{"formula": "Mo2Re2TaTi", "sg": "No. 6", "case": "superlattice, 2/2 stacking", "xc": "r²SCAN", "crystallographic density D_x [g/cc]": 13.27, "mean NN distance [Å]": 2.732, "a [Å]": 5.202, "lattice constant b [Å]": 5.193, "unit cell dimension c [Å]": 7.350, "conventional-cell β [°]": 90.03}
{"formula": "inverse Heusler Fe2GaNi", "xc": "GGA-PBEsol", "formation energy from the elements [eV/atom]": -0.2}
{"formula": "IrFe2Co2Ni", "sg": "P2", "case": "1 + 1 superlattice", "xc": "r²SCAN", "N(E) within ~0.4 eV of E_F [states/eV per atom]": 0.838, "spin polarisation in the vicinity of the Fermi level [%]": -43.97, "maximum atom-resolved spin moment [Bohr magnetons]": 2.910}
{"formula": "Pb2CdSnSe2S2", "sg": "Pm", "case": "3 + 3 superlattice", "xc": "LDA", "remark": "doubtful: it includes the strain energy of another functional's geometry", "formation energy from the elements [eV/atom]": -0.6}
{"formula": "Co4NbTi", "sg": "No. 51", "case": "superlattice, 2/2 stacking", "xc": "PBEsol+DMFT", "maximum dynamically screened moment of a d shell in the paramagnetic state [Bohr magnetons]": 0.319, "maximum instantaneous local moment of a d shell [Bohr magnetons]": 1.766, "quasiparticle mass enhancement factor m*/m_b": 1.460}
{"formula": "Co3Mn", "sg": "No. 123", "xc": "LDA", "remark": "doubtful: it includes the strain energy of another functional's geometry", "formation energy from the elements [eV/atom]": 0.2}
{"formula": "InPbTi4", "sg": "No. 12", "case": "superlattice, 2/2 stacking", "xc": "r²SCAN", "avg. distance from Pb to its 10 NNs [Å]": 2.967, "avg. distance from In to its 10 NNs [Å]": 2.946}
{"formula": "Ga2Pt2Y", "sg": "No. 129", "xc": "r²SCAN", "mean atomic volume [Å³/atom]": 18}